{"formula": "Ta5Mo4Ni", "sg": "P4/mmm", "case": "(101) surface, 9.4 Å film", "xc": "HSE12s", "electronic density of states near the Fermi level (within about 0.2 eV) [states/eV per atom]": 0.735}
{"formula": "Hf2NiAg3 (110) surface", "sg": "P4mm, #99", "case": "4.8-Å-thick slab", "xc": "AM05", "electronic density of states near the Fermi level (within about 0.2 eV) [states/eV per atom]": 0.732, "maximum atom-resolved spin moment [μ_B]": 0.000}